Calculations on Hf(OMe)4 adsorbed on dried amorphous SiO2, with strained, exposed Si and 1.4 free OH per nm² (adsorbed as the whole molecule, 0.69 per square nanometre) with r2SCAN+rVV10 (remark: one small patch, and a learned potential made the glass; the surface is metastable, as it has a lower form; at best metastable, as a reacted form is lower in r2SCAN+rVV10) yield a deformation energy of the surface of 2.35 eV, a deformation energy of the adsorbate of 1.29 eV, an interaction energy of the deformed adsorbate and surface of -6.69 eV and a nonlocal dispersion term of the adsorption energy of -0.50 eV. With r2SCAN+rVV10, we obtain for Zr(NEtMe)4 adsorbed on Si(100)-(2×1), with one F on each dimer atom (adsorbed as the whole molecule, 0.42 per square nanometre) (remark: partly dissociated, with a bond stretched by over 18%; at best metastable, as a reacted form is lower in r2SCAN+rVV10) a deformation energy of the surface of 2.36 eV, a deformation energy of the adsorbate of 1.45 eV, an interaction energy of the deformed adsorbate and surface of -5.43 eV and a nonlocal dispersion term of the adsorption energy of -0.88 eV. Calculations on Me2NNH2 adsorbed on hydroxylated α-Al2O3(0001), with 15.3 bridging OH per nm² (coverage 0.73 per nm², intact) with r2SCAN+rVV10 yield a deformation energy of the surface of 0.08 eV, a deformation energy of the adsorbate of 0.02 eV, an interaction energy of the deformed adsorbate and surface of -0.96 eV and a nonlocal dispersion term of the adsorption energy of -0.28 eV. Calculations on Pt(MeCp)Me3 adsorbed on fluorinated monoclinic HfO2(001), with 7.6 bridging F per nm² (adsorbed as the whole molecule, 0.95 per square nanometre) with r2SCAN+rVV10 (remark: one of several forms of this termination; the surface is metastable, as it has a lower form) yield a deformation energy of the surface of 0.23 eV, a deformation energy of the adsorbate of 0.14 eV, an interaction energy of the deformed adsorbate and surface of -1.32 eV and a nonlocal dispersion term of the adsorption energy of -0.58 eV.